Calculations on a neutral H interstitial in C (C2/m) (36-atom cell) with r2SCAN+rVV10 yield a cell spin magnetic moment of 1 μB and a largest atomic spin magnetic moment of 0.371 μB. Calculations on Sn_P (site 2 of 6) in Al5GaP6 (Cm) (1 in every 18 substituted) with DFT-HSE06 (remark: doubtful) yield a cell spin magnetic moment of 1 μB and a largest atomic spin magnetic moment of 0.342 μB.